DFT results

Formula & System & Theory & Remark & Free energy of reaction (each gas at 1 bar, 25 °C) [eV] & Free energy of reaction (each gas at 1 bar, 400 °C) [eV] & Free energy of reaction (each gas at 1 bar, 900 °C) [eV] \\
\hline
organosilicate glass (SiCOH) with CH3/Si = 1 (Si22C22O33H66 model) & reaction Si-O + HCl → Si-Cl + H-O of one molecule with one Si-O bond, for one representative 1.61 Å Si–O bond, attacked Si coordinated by 3 O and 1 C, leaving O by 2 Si, Si–O–Si angle 149° & r²SCAN+rVV10 & this method missed its lab check on reaction energies; the glass is a bond-switching model & 0.98 & 1.54 & 2.25 \\